Computed values

Within AM05, the (001) surface of ZrNbSb (zirconium niobium antimonide) (I4/mmm) (22.3 Å thick layer) (remark: doubtful: it includes the strain energy of another functional's geometry) is found to have an E_surf of 1.07 J/m2. Within r2SCAN+rVV10, CoPtCu3 (Cm) is found to have an electronic density of states near the Fermi level (within about 0.4 eV) of 0.474 states/eV per atom, a spin polarisation of the electronic states near the Fermi level of -34.94 % and a maximum atom-resolved spin moment of 2.011 Bohr magnetons.